DFT results

Formula; Symmetry; System; Method; Electrons' conductivity mass [mₑ]
K2ZnSn; Cmcm, no. 63; carriers: electrons; a thermal average over PBEsol's bands (fitted to HSE06's); 0.70